DFT results

Ti2TcOs (Fm-3m), (211) surface
functional: DFT (r2SCAN)
specific surface energy: 3.08 J m⁻²